Simulation summary

* ilmenite O3SnZn: LDA (remark: doubtful) orientationally averaged effective hole mass (harmonic average) 2.495 m0